* surface reaction Al(CH3CH(CH2)CH3)F(ads) → Al(CH3CH(CH2)CH3)(ads) + F(ads) on RuAl(110) with Al/Ru termination: optB88-vdW//rev-vdW-DF2 (remark: the same calculation in rev-vdW-DF2 missed its lab check; the top lies below the separated reactants or products) transition-state energy relative to the adsorbed reactant 0.44 eV
* amorphous phase of In-Ga-Zn-O with 1:3:6 cation stoichiometry, Zn atom (neighbours O at 1.88, 1.93 and 1.99 Å; nearest metal Zn at 2.73 Å; 3.28 Å from the defect) at an O vacancy (charge +2; the missing O was bonded to 2 Ga and 1 Zn; nearest metals Ga at 1.8 Å, Zn at 1.9 Å, Ga at 2.7 Å, In at 3.1 Å and Zn at 3.1 Å): r2SCAN ΔSCF (remark: not checked against measurements; a learned potential made the glass; without the cell's charged background, about 0.2 eV higher per unit of positive charge) core-electron binding energy shift ΔCEBE of Zn 2p from the Zn mean in the defect-free film 0.97 eV
* C1 N1 Ti2 (I4_1/amd), Sb(N) defect, an ordered alloy: r2SCAN q_Bader(Sb) -0.72 e, atomic magnetic moment of antimony 0 μ_B, relaxation volume ΔV_rel 22.2 Å^3, d_min(Sb-Ti) 2.42 Å, d_min(Sb-C) 3.05 Å, d_min(Sb-N) 3.07 Å
* amorphous In-Ga-O with In:Ga = 1:2, H atom (of a hydroxyl; nearest O at 0.984 and 1.72 Å; its O has Ga at 1.94 Å (which has 4 O), In at 2.13 Å (6 O)) at interstitial H (charge -1; as a hydroxyl; nearest metals Ga at 2.5 Å, In at 2.6 Å, Ga at 2.8 Å, In at 2.9 Å and Ga at 2.9 Å): r2SCAN (remark: such values missed their lab check, which had only other elements; a learned potential made the glass; metals trap two of the electrons, and in HSE06 such forms are almost never as stable as charge +1; includes a lasting rearrangement of the glass) C_Q(²H) 0.230 MHz, quadrupolar asymmetry parameter η_Q 0.10
* ordered Hf0.5Zr0.5O2 (Pc), Mg(Hf)-Ta(Hf) pair, polar orthorhombic phase, Hf and Zr in alternate (001) planes, charge 0, spin 1/2, about C1 symmetry: r2SCAN on HSE06 geometries total spin population on the Hf atoms -0.01 electrons, total spin population on the Mg atoms -0.01 electrons, total spin population on the O atoms 1.03 electrons, total spin population on the Ta atoms 0.00 electrons, total spin population on the Zr atoms -0.02 electrons
* tetragonal GeO2, W(Ge) defect, net spin 0 μB at charge +2 and 1 μB at charge +1: DD-r2SCAN offset ΔQ of the potential energy curve minima for charge states +2 and +1 1.24 amu^½ Å, max. atomic displacement, +2/+1 0.08 Å
* low-cristobalite SiO2(101) (single-silanol coverage: 4.9 nm⁻²), band of the antisymmetric In-C stretch of CH3 bonded to In (one mode per cell) at the reacting site after the step Hf-O-H* + InMe3 → Hf-O-InMe2* + CH4 (earlier: HfCl4 binds at O-H and loses Cl as HCl, then H2O replaces the grafted group's Cl with OH, releasing HCl (three times)), 1.6 nm² cell: rev-vdW-DF2 (remark: not checked against measurements; the product may have lower forms) per-cell infrared absorption intensity for light polarized normal to the surface 6.9 km/mol
* HfO2 (polar orthorhombic, No. 29) doped with Sc and V on 9.38% and 9.38% of the cation sites respectively, stress-free, one quasi-random Hf26Sc3V3O64 cell, single domain, axis 1 the long one and 3 along the polarization as counted from fluorite: r2SCAN (remark: not checked against measurements) piezoelectric stress coefficient e31 -1.69 C/m2, piezoelectric stress coefficient e32 -0.91 C/m2, piezoelectric stress coefficient e15 -0.43 C/m2, piezoelectric stress coefficient e24 0.40 C/m2
* bare β-Si3N4(10-10), surface N atom (bonded to 3 Si; 2.0 Å below the adsorbate-free surface's top heavy atom) beside reacted BCl3 (split into BCl2 (on N) and Cl (on Si)), coverage 0.76 per nm²: r2SCAN on r2SCAN+rVV10 geometries (remark: other products may be lower) ground-state partial charge on N from Bader analysis -2.31 e, q_Bader(N) with the core hole (hole charge included) -1.74 e
* Ga-O bond-breaking reaction in aqueous etching of Ga silicate by the F⁻ ion (cluster model Ga(OH)2(H2O)-OSi(OH)3), 3 further explicit waters, etchant at 1 mol/L, a path on which the metal first binds the new group: PBE0-D3(BJ)/SMD//B3LYP-D4 (remark: this method missed its lab check; the metal has fewer neighbors than in many solids, so may react far more easily than its film; the metal may hold too few waters; ωB97M-V's barriers on metals are below measured ones; forms with a further bridge, which can be much lower, were left out) common logarithm of the transition-state theory (TST) rate per bond per second in 1 molar etchant at 25 °C 3.8
* amorphous Ga-Zn-O with Ga:Zn = 5:1, O atom (bonded to 2 Ga and 1 Zn; 2.94 Å from the defect) at an O vacancy holding two H (charge +2; as one H on metal and a hydroxyl; the missing O was bonded to 3 Ga; nearest metals Ga at 1.9 Å, Ga at 2.0 Å, Ga at 2.1 Å, Zn at 3.0 Å and Ga at 3.1 Å): LAK on r2SCAN geometries (remark: such values missed their lab check; a learned potential made the glass) ¹⁷O C_Q 5.44 MHz
* interstitial H near the interface of SiO2 on Si0.5Ge0.5(001) strained to Si, 0.6 Å into the amorphous SiO2 from interface 1, bonded to 2 Si at charge +1, bonded to 1 Si at charge -1, Fermi level at the VBM of Si0.5Ge0.5, against H2 molecules: HISS (remark: one site in one model; its rebonding leaves an atom further out short of a bond; not checked against measurements) formation energy, charge state 0 1.40 eV, formation energy, charge state -1 1.76 eV
* substitutional H replacing one N atom at a depth of 4.8 Å beneath the N-terminated ε-TaN(10-11) surface: rev-vdW-DF2 signed vertical distance of H above the clean slab's top atoms -4.74 Å, shift of H from its lattice site 0.10 Å, H–Ta nearest-neighbour distance 2.05 Å, Bader net atomic charge Q(H) -0.62 e, maximum displacement of the host atoms 0.10 Å
* gas-phase protolysis SiH3N(CH3)2 + (CH3)3CNH2 → SiH2(N(CH3)2)(NHC(CH3)3) + H2: PBE0-D3(BJ)//ωB97X-D3(BJ) ΔH_r(T = 298 K) -56.2 kJ mol⁻¹
* zinc-blende AlSb, K(Al) defect, in the growth that favours it most, with chemical potentials relative to the elements of -1.21 eV for K and -0.43 eV for Al: r2SCAN+rVV10 with HSE06 band edges (remark: not converged with the cell's size; the defect may not keep this charge in a larger cell; not checked against measurements) formation energy at the VBM for charge state +1 3.29 eV
* 4H-SiC (P63mc), S on C's site next to interstitial N, 4H polytype, charge +1, on the C site with 4 Si at 1.88 to 1.90 Å, atom: S with 4 Si at 2.14 to 2.19 Å and 1 N at 2.64 Å, part of the defect: PBEsol ΔSCF on r2SCAN geometries (remark: such values missed their lab check, which had only other elements) S 2p XPS chemical shift vs. S on the C site (q = +2) -0.60 eV
* ligand-exchange pathway from Si(OCH3)4 + GeH4 to SiH(OCH3)3 + GeH3OCH3 in the gas phase: PBE0-D3(BJ)//ωB97X-D3(BJ) (remark: not checked against measurements) ΔH_r(T = 298 K) 99.5 kJ mol⁻¹
* extra carbon atom in an interstitial position near the Al2O3/SiC(0001) boundary (4H polytype), 0.5 Å into the amorphous Al2O3 from interface 2, the C face, (000-1), of 4H-SiC against Al2O3, bonded to 1 C + 3 Si at charge +2, bonded to 2 Al + 1 C + 1 Si at charge -4: HSE06 (remark: one site in one model; its depth differs with its charge) M_tot (spin) for charge state +1 1 μ_B, minimum bond length at the C atom (C–C bond), charge state +1 1.361 Å, q_IAO(C), charge state +1 -0.73 e, largest local magnetic moment by Hirshfeld analysis, on C, charge state +1 0.40 μ_B
* Ga interstitial in a-Cu50Zr50, relaxed from the largest voids, mean over sites: RPBE on r2SCAN geometries (remark: the same calculation in r2SCAN missed its lab check; a learned potential made the glass; other atoms move most in some hops; single hops understate the barrier to diffusion) lowest hopping barrier (single jump) 0.74 eV
* Si vacancy with added H near the interface of SiO2 on Si0.75Ge0.25(001) strained to Si, 3.5 Å into the Si0.75Ge0.25 from interface 1: r2SCAN (remark: one site in one model; a nearby site is lower; a lower state of another sort isn't counted; includes a wider rearrangement of the stack; the defect moves or rebonds away from this site; not checked against measurements) passivation reaction energy relative to H2 molecules, with the Fermi level at Si0.75Ge0.25 midgap (negative if exothermic) -1.24 eV
* bare SnO2(110) in the rutile structure, ordered monolayer of the carboxylic acid C7H6O2 (R-COOH → RCOO* + H*, R = phenyl, H* on a surface anion): rev-vdW-DF2 (remark: this kind of calculation missed its lab check; sensitive to the slab's thickness) most favourable monolayer density in terms of energy per molecule (of 2.33, 3.11 and 4.66) 2.33 molecules/nm²
* reaction Mo((CH3)3CN)2(N(CH3)2)2* → Mo(CH3C(CH2)(CH3)N)((CH3)3CN)(N(CH3)2)2* + H* on Mo/Si-terminated tetragonal MoSi2(110): harmonic transition-state theory on optB88-vdW//rev-vdW-DF2 (remark: the same calculation in rev-vdW-DF2 missed its lab check on barriers) log10(k_f/s⁻¹) at 200 °C 4.0, log10(k_f/s⁻¹) at 300 °C 5.5, log10(k_f/s⁻¹) at 400 °C 6.5, lg(k_rev/s⁻¹) at 300 °C, site-normalised, unit coverages 4.9, log10 γ at 300 °C, γ = reaction probability per gas-surface collision 0.0
* H-Si(110) surface with each top Si atom singly terminated, etch step (*Si)(*SiH)2Si• + HBr(g) → (*Si)(*SiH)2SiBr + H(g) (the dangling bond taking Br from HBr), 1.25 nm² cell: r2SCAN+rVV10 (remark: not checked against measurements) adsorption energy E_ads before reaction (negative = exothermic) -0.30 eV, overall reaction energy (isolated reactants to isolated products) 0.28 eV, adsorbed product complex energy with respect to the isolated reactants 0.28 eV, desorption energy E_des of the volatile product 0.00 eV
* surface reaction N2O_ads → NO_ads + N_ads on Mo(110) with 10.7 × 10¹⁴ cm⁻² of preadsorbed O, 1.12 nm² cell: optB88-vdW//rev-vdW-DF2 (remark: the same calculation in rev-vdW-DF2 missed its lab check on clean surfaces' barriers; the layer has a lower arrangement that the search missed; the barrier may be far too high, as the path may not begin at the reactant's lowest pose; the layer rearranges into a higher form than its reference, and a lower one may exist; the barrier may be far too high, as the top wasn't joined to the reactant; no saddle, as the path falls straight to the products) E_max of the proposed path vs. gas-phase reactant -0.99 eV